DFT-LDA predicts that MgCd2Te3 (P-3m1, No. 164) has a DOS within ~0.2 eV of E_F of 0.365 states/eV per atom. r²SCAN gives Ta4Pt (R-3m, No. 166) a DOS within ~0.2 eV of E_F of 0.964 states/eV per atom. LAK predicts that HfPdCuSi2 (I-4m2, No. 119) has a DOS within ~0.2 eV of E_F of 0.257 states/eV per atom. DFT-LDA predicts that Zn3Ag (Cmmm) (on the lattice of Cd3Ag) has a DOS within ~0.2 eV of E_F of 0.331 states/eV per atom and a mean magnitude of the group velocity on the Fermi surface of 10.18 10⁵ m/s.